Simulation summary

With DFT (r2SCAN), we obtain for SrAuInGa2 (Imm2) an EFG tensor eigenvalue Vzz for Au of -11.7 ×10²¹ V/m² and an electric field gradient asymmetry η at the gold nucleus of 0.05.

Calculations on BaSr3Bi2O (I4mm) with HSE06 + spin-orbit coupling yield an intrinsic Saa(300 K) of 118 uV/K and an intrinsic Seebeck coefficient along the c axis at room temperature of -1030 uV/K.

With r2SCAN + spin-orbit coupling, we obtain for Ba3Mn2S7 (I4/mmm) a local orbital moment on Mn for spin quantisation along the c axis of 0.006 μ_B and a local orbital moment on Mn for spin quantisation along the a axis of 0.004 μ_B.

With r2SCAN + spin-orbit coupling, we obtain for conduction electrons in calcium disulfate (P-1) a Seebeck coefficient α for a doping density of 1e+21/cm³ at room temperature of -19 uV/K.

With r2SCAN + spin-orbit coupling, we obtain for BaMg5Si3 (Cmcm) (remark: The undoped crystal's own electrons and holes change the coefficient by 10 μV/K or more up to 10¹⁹ per cm³ at 300 K, up to 10²⁰ at 600 K and up to 10²⁰ at 900 K, and the second set's often at heavier doping and lower temperature too. Those values, of which some even have their sign reversed, hang on the overlap, and on giving electrons and holes the same relaxation time. r2SCAN can close a real gap. HSE06 gives these bands a gap of 0.07 eV) a Seebeck coefficient at zero doping and 600 K with 1/τ(E) ∝ DOS(E) of -9 uV/K.

With DFT (r2SCAN), we obtain for BeGeAs2 (I-42d) a polaron mass for electrons of 0.36 m_e and a hole-polaron mass m_pol of 0.33 m_e.

Calculations on trineptunium octoxide (Cmmm) with DFT (r2SCAN) yield a ΔEf of -3.2 eV atom⁻¹.

With hybrid DFT (HSE06), we obtain for K3TmBi2S6 (C2/m) (remark: 4f levels left out) a calculated fundamental gap including spin–orbit effects of 2.19 eV and a calculated SOC-corrected minimum direct gap of 2.21 eV.

Calculations on Sr2CaBN3 (P4/mmm) with r2SCAN + spin-orbit coupling yield a ni(600 K) of 4.4e+14 cm^-3.

Calculations on Ca2N2At (C2/c) with r2SCAN shifted to the HSE06 gap yield a direct optical absorption coefficient α at λ = 589 nm of 28 per μm.

Calculations on antisite aluminum on the germanium sublattice in celsian-type BaAl2Ge2O8 (at (0.14, 0.07, 0.89), Wyckoff 8f, defect E_form minimized over allowed chemical potentials) with r2SCAN with HSE06 band edges (remark: further charges may be stable) yield a formation energy with the Fermi level at midgap of 0.96 eV.

Calculations on LaGd2Mg3Pd2Au (Amm2) with DFT (r2SCAN) yield an EFG tensor eigenvalue Vzz for Au of 7.17 ×10²¹ V/m², an electric field gradient asymmetry η at the gold nucleus of 0.19, an Au NQCC (absolute value) of 94.9 MHz and a highest nuclear quadrupole resonance frequency of gold of 47.7 MHz.

With r2SCAN+rVV10 with HSE06 band edges, we obtain for the F-43m BP (100)/Pnma BiF3 (010) heterojunction (remark: this method missed its lab check) a CBO (BP − BiF3) of 1.21 eV.

With r2SCAN + spin-orbit coupling, we obtain for BiScTe3 (R3m) (remark: The undoped crystal's own electrons and holes change the coefficient by 10 μV/K or more up to 10¹⁹ per cm³ at 300 K, up to 10¹⁹ at 600 K and up to 10²⁰ at 900 K, and the second set's often at heavier doping and lower temperature too. Those values hang on the gap, and on giving electrons and holes the same relaxation time. r2SCAN usually makes a gap too narrow. HSE06 gives these bands a gap of 0.02 eV) an intrinsic Seebeck coefficient at room temperature of -1 uV/K.

With hybrid DFT (HSE06), we obtain for a silver interstitial in a-Hf0.1667Si0.1667O0.6667 (mean of the individual site values) (remark: this method missed its lab check; a learned potential made the glass; only 3 of 6 sites gave a value) a vertical CTL (+2 → +1) vs. VBM of 2.01 eV and a vertical (Franck–Condon) +2 → +1 transition level below the CBM of 3.98 eV.

Calculations on Y2OCl2 (C2/m) with r2SCAN+rVV10 yield an E_hull of 35 meV per atom, a cohesion energy of 5.65 eV atom⁻¹ and a theoretical density of 3.78 g/cm³.

Calculations on L12 FePt3 (Pm-3m) with r2SCAN + spin-orbit coupling yield a local orbital moment on Fe for spin quantisation along the c axis of 0.051 μ_B, a local orbital moment on Pt for spin quantisation along the c axis of 0.051 μ_B, a local orbital moment on Fe for spin quantisation along the a axis of 0.041 μ_B and a local orbital moment on Pt for spin quantisation along the a axis of 0.022 μ_B.

With HSE06 + spin-orbit coupling, we obtain for valence-band holes in ordered W0.5Mo0.5Se1.5S0.5 (P-6m2) a peak thermoelectric power factor per relaxation time at room temperature of 3.1 ×10¹⁰ W/(m K² s), a peak thermoelectric power factor per relaxation time at 600 K of 11 ×10¹⁰ W/(m K² s) and a peak thermoelectric power factor per relaxation time at 900 K of 23 ×10¹⁰ W/(m K² s).

With HSE06 + spin-orbit coupling, we obtain for valence-band holes in yttrium orthoscandate (P63cm) a peak thermoelectric power factor per relaxation time at 600 K of 24 ×10¹⁰ W/(m K² s) and a peak thermoelectric power factor per relaxation time at 900 K of 26 ×10¹⁰ W/(m K² s).

With hybrid DFT (HSE06), we obtain for Rb3Ce2MgS6 (C2/m) a calculated VBM–CBM gap of 1.4 eV.

Calculations on Cr2NiIr (Pmm2) with r2SCAN + spin-orbit coupling yield an anisotropy constant K of 8.25 MJ/m³ and a magnetic anisotropy energy (MAE) of 1.3 meV per magnetic atom.

Calculations on the antimony vacancy in half-Heusler TaRuSb with DD-RSH-CAM yield a (-2/-3) thermodynamic transition level below the conduction band edge of 0.09 eV.

With DFT (r2SCAN), we obtain for YCu3(OH)6Cl3 (P-3m1) (at 300 K) a 100 × κC/(κP + κC) of 16.

Calculations on recoil-free γ-ray resonance absorption by gold-197 in ThAu2Ge2 (I4/mmm) with DFT (r2SCAN) yield a Mössbauer quadrupole splitting of gold of -1.37 mm/s, an EFG tensor eigenvalue Vzz for Au of -12.9 ×10²¹ V/m² and an electric field gradient asymmetry η at the gold nucleus of 0.00.